Simulation summary

1. Rb2AgBiCl6 in I4/m, (100) surface, 7.3 Å film: HISS ionization energy 7.64 eV